compound	space group	theory	remark	mixing energy relative to Cs2KAt3 and Cs2NaAt3 in the P-3m1 structure [meV atom⁻¹]
Cs4KNaAt6	C2/m	PBEsol0	doubtful: it includes the strain energy of another functional's geometry	1.901